{"formula": "orthorhombic CaTiO3", "sg": "Pna21", "xc": "r²SCAN", "static k value": 95.8, "measured": "CaTiO3 (Pnma): static permittivity = 175 (ceramic, microwave frequency)"}